DFT results

Crystal	Symmetry	System	Theory	Result
Y2Ni2CGe2	C2/m	at a pressure of 16 GPa	DFT-PBEsol	volume 14.2 Å³/atom
Co3IrNi2	P2/m	-	optB88-vdW+SOC	magnetic moment 1.04 μB per atom
NbVO5	P4/nmm	+2% uniaxial strain along [001]	DD-PBE0	calculated direct band gap 3.252 eV
InGaAl5As7	R3m	-	DFT (LDA)	conduction-band effective mass 0.07 mₑ